At the DLPNO-CCSD(T)/CBS//B3LYP-D4 plus ωB97M-V/SMD solvation level, Si–O bond cleavage in Si(OSiH$_{3}$)$_{2}$F-OSiH$_{3}$ (a cluster model of SiO$_{2}$) by F⁻ in aqueous solution (3 extra explicit H2O, [etchant] = 1 M, associative pathway) (remark: this method missed its lab check; no saddle was found, so a constrained structure stands in for it) shows a ΔG‡(TS2) with respect to the separated reactants for Si–O bond scission at 25 °C of 78.5 kJ/mol. At the r²SCAN+rVV10 level, Au(111) with adsorbed NH$_{2}$ and no other surface species or termination layer (molecular adsorption, coverage 0.86 nm⁻²) (remark: the real surface's reconstruction is left out) shows a Q$_{Bader}$(adsorbate), net of -0.26 e, a ΔΦ$_{ads}$ of -0.39 eV and a modulus of the adsorbate's Hirshfeld-projected spin magnetic moment of 0.00 μB. According to DFT-PBEsol, O atom adsorption on the (100) surface of cubic TiN [Fm$\bar{3}$m, cubic] (step-site O bonded to 1 edge N, non-reconstructed (501) slab, steps ∥ [010], 10.5 Å terraces, 8.4 Å of step per adsorbate) has a vertical distance above the unrelaxed step edge of 1.17 Å, a signed horizontal distance from the ideal, unrelaxed step edge (downhill positive) of 0.52 Å and a shortest oxygen-nitrogen distance of 1.37 Å. According to DFT-r2SCAN, CoSi [P213] (B20 structure, in shear on (001) along [110], other stresses relaxed) has an energy increase ΔE relative to the unsheared crystal at 1.4% shear strain of 0.8 meV/atom, an energy increase ΔE relative to the unsheared crystal at 3.5% shear strain of 5.3 meV/atom, an energy increase ΔE relative to the unsheared crystal at 7% shear strain of 21.4 meV/atom, an energy increase ΔE relative to the unsheared crystal at 10.5% shear strain of 47.4 meV/atom, an energy increase ΔE relative to the unsheared crystal at 14% shear strain of 82.4 meV/atom and an energy increase ΔE relative to the unsheared crystal at 17.5% shear strain of 124.9 meV/atom. At the DFT (LDA) level, a bilayer of WSiGeN4 (N-Si-N-W-N-Ge-N from the bottom) on WSiGeN4 (N-Ge-N-W-N-Si-N from the bottom) midway between AbBcBbA BcCaCcB and AbBcBbA CaAbAaC stacking (sites lettered from the bottom, anions in capitals) (remark: not checked against measurements) shows an energy difference from the AbBcBbA BcCaCcB stacking of 11.88 meV per unit cell and an interlayer distance between facing atomic planes of 3.097 Å. According to rev-vdW-DF2, CH$_{3}$OH adsorbed on the (211) surface of iridium precovered with 1.6 hfac per nm² (1.82 nm² cell, hfac: hexafluoroacetylacetonate) (remark: this method missed its lab check on clean surfaces) has a binding energy to the surface (negative if bound) of -1.54 eV. According to r²SCAN with half a core hole, an O atom (neighbours Ga at 1.87 Å (which has 4 O), Ga at 1.87 Å (4 O), Ga at 1.92 Å (4 O)) in amorphous multicomponent oxide with In, Ga and Zn cations in a mole ratio of 2:3:1 (defect-free, melt-quenched sample 8, broadened by 1 eV, energy scale aligned to the experimental peak of ZnO) (remark: not checked against measurements; a learned potential made the glass) has an O K-edge XAS peak cross-section (1st of 3 peaks) of 1.45 Mb, a X-ray absorption cross-section σ at the 2nd of 3 O K-edge peaks of 0.86 Mb and an absolute height of the 3rd of 3 oxygen K-edge absorption peaks of 0.62 Mb. At the r²SCAN+rVV10 level, the band of the bend of OH bonded to In and Zr (the highest in wavenumber of 3 such; one mode per cell) at the reacting site after the step O-ZrCl3* + H2O → O-ZrCl2(OH)* + HCl (earlier: ZrCl4 binds at O-H and loses Cl as HCl) on a-InGaZnO$_{4}$ surface at a coverage of 6.9 OH/nm² (1.2 nm² per periodic cell) (remark: not checked against measurements; one small patch, and a learned potential made the glass; other bonds also changed, which the equation doesn't show; the product may have lower forms) shows an infrared band strength per cell for out-of-plane polarisation of 13 km/mol. According to optB86b-vdW on r²SCAN geometries, W impurity in orthorhombic TiSi [Pnma, orthorhombic] (chemical potentials bounded by the elemental phases or spontaneous vacancy formation, competing compounds not considered) (remark: the same calculation in r2SCAN missed its lab check) has a Ti-rich equilibrium activation enthalpy of diffusion via V_Ti, with its most stable site as the zero of energy of 6.91 eV and an activation energy for Ti-vacancy-mediated diffusion at equilibrium under Si-rich conditions, referenced to the most stable site of 5.37 eV. At the r²SCAN+rVV10 level, ZrO$_{2}$ + 6.25 at.% Y + 3.12 at.% Mo (cation basis), orthorhombic Pbca, antipolar (zero external stress, random alloy modelled by one Zr$_{29}$Y$_{2}$MoO$_{64}$ SQS) shows an effective CN of Y of 6.9, an average first-shell bond length of Y of 2.270 Å, an effective CN of Zr of 6.8, an average first-shell bond length of Zr of 2.148 Å, an effective CN of Mo of 6.4 and an average first-shell bond length of Mo of 1.976 Å. At the DFT-HSE06 level, Si on Al's site next to a vacancy of O in rhombohedral LaAlO3 [R-3c] (in its lowest form at each charge) (remark: rough, as the host's stress is far from linear; the pair may not be bound; the supercell may bias an open shell's anisotropy; not checked against measurements) shows a Fermi level above E$_{V}$ at which the stable charge state changes between +3 and +2, for a hydrostatic volume change of -1.5% of 3.483 eV, a Fermi level above E$_{V}$ at which the stable charge state changes between +3 and +2, for a hydrostatic volume change of +1.5% of 3.561 eV, a thermodynamic transition level ε(+3/+2) relative to the valence band maximum under +2% biaxial strain in the (001) plane of 3.505 eV, a defect level E(+3/+2) − E$_{v}$ in the most stable orientation, uniaxially stressed along [100] to -1% strain of 3.441 eV and a defect level E(+3/+2) − E$_{v}$ in the most stable orientation, uniaxially stressed along [100] to +1% strain of 3.501 eV. According to DD-PBE0 on HSE06 geometries, an Al substitutional on Si adjacent to a Ti substitutional on Si in beta-Si$_{3}$N$_{4}$ [P6$_{3}$/m, hexagonal] (charge 0, spin 1/2, about C1 symmetry, nucleus: Al with 4 N at 1.81 to 1.90 Å, part of the defect, 1.9 Å from the atom with the most spin) has a ²⁷Al quadrupolar coupling constant of 7.83 MHz and an atomic spin population (Voronoi partitioning) of -0.002 electrons.